DFT results

VCu3 (space group Pm-3m) by HSE06 => elastic constant C44 61.07 GPa, largest spin moment on one atom 2.766 μB, Poisson's ratio (Hill average) 0.323, longitudinal speed of sound in a polycrystal 4.798 km/s, transverse speed of sound in a polycrystal 2.455 km/s, elastic Debye temperature 345.7 K
Ti3C2P (space group P63/mmc) by PET-MAD-S 1.6 (machine-learned potential) => elastic constant C44 182.1 GPa, Poisson's ratio (Hill average) 0.199, longitudinal speed of sound in a polycrystal 9.211 km/s, transverse speed of sound in a polycrystal 5.648 km/s, elastic Debye temperature 816.8 K
Li3ScAs2 (space group No. 164) by PET-MAD-S 1.6 (machine-learned potential) => elastic constant C44 49.53 GPa, Poisson's ratio (Hill average) 0.183, longitudinal speed of sound in a polycrystal 5.684 km/s, transverse speed of sound in a polycrystal 3.540 km/s, elastic Debye temperature 461.6 K
YTi2Ru3 (space group No. 123) by PET-OMat-S (machine-learned potential) => elastic constant C44 57.82 GPa, Poisson's ratio (Hill average) 0.313, longitudinal speed of sound in a polycrystal 5.553 km/s, transverse speed of sound in a polycrystal 2.894 km/s, elastic Debye temperature 380.8 K
GaB2P3 (space group No. 156) by WC => elastic constant C44 70.89 GPa, Poisson's ratio (Hill average) 0.236, Vickers hardness (empirical estimate) 11.79 GPa, longitudinal speed of sound in a polycrystal 7.965 km/s, transverse speed of sound in a polycrystal 4.679 km/s, elastic Debye temperature 636.1 K
ordered BeZnS0.5Te1.5 (space group No. 115) by MACE-MPA-0 (machine-learned potential) => elastic constant C44 28.15 GPa, Poisson's ratio (Hill average) 0.315, longitudinal speed of sound in a polycrystal 4.232 km/s, transverse speed of sound in a polycrystal 2.201 km/s, elastic Debye temperature 255.3 K
CoAuSn2 (space group P-3m1) by MACE-MPA-0 (machine-learned potential) => elastic constant C44 40.16 GPa, Poisson's ratio (Hill average) 0.324, longitudinal speed of sound in a polycrystal 3.811 km/s, transverse speed of sound in a polycrystal 1.944 km/s, elastic Debye temperature 239.5 K
FrFeF6 (space group No. 148) by PBEsol => elastic constant C44 2.70 GPa, largest spin moment on one atom 2.241 μB, Poisson's ratio (Hill average) 0.275, longitudinal speed of sound in a polycrystal 1.876 km/s, transverse speed of sound in a polycrystal 1.046 km/s, elastic Debye temperature 132.9 K
ordered Mg0.125Zn0.875S0.75Se0.25 (space group No. 156) by PET-OMAD-S (machine-learned potential) => elastic constant C44 23.66 GPa, Poisson's ratio (Hill average) 0.317, longitudinal speed of sound in a polycrystal 5.058 km/s, transverse speed of sound in a polycrystal 2.616 km/s, elastic Debye temperature 319.1 K
MgPt4PdSb (space group P4/mmm) by PET-OMat-S (machine-learned potential) => elastic constant C44 66.65 GPa, Poisson's ratio (Hill average) 0.327, longitudinal speed of sound in a polycrystal 4.129 km/s, transverse speed of sound in a polycrystal 2.093 km/s, elastic Debye temperature 269.9 K
TeSO6 (space group No. 148) by PET-MAD-S 1.6 (machine-learned potential) => elastic constant C44 224.1 GPa, Poisson's ratio (Hill average) 0.129, longitudinal speed of sound in a polycrystal 8.129 km/s, transverse speed of sound in a polycrystal 5.307 km/s, elastic Debye temperature 818.5 K
InGa4Sb5 (space group I-4) by PET-OMAD-S (machine-learned potential) => elastic constant C44 32.50 GPa, Poisson's ratio (Hill average) 0.278, Vickers hardness (empirical estimate) 3.672 GPa, longitudinal speed of sound in a polycrystal 3.751 km/s, transverse speed of sound in a polycrystal 2.081 km/s, elastic Debye temperature 223.0 K